DFT results

Zr2TaGe2 [P4/mbm, No. 127], neutral vacancy on the Ta sublattice, 40-atom cell, chemical potentials of the pure elements by DFT-PBEsol -> E_form 2.5 eV